With LDA, we obtain for a sheet of Nb2 Pd1 S6 in No. 12 (2 layers) a density of states within about 0.2 eV of the Fermi level of 0.170 states/eV per atom.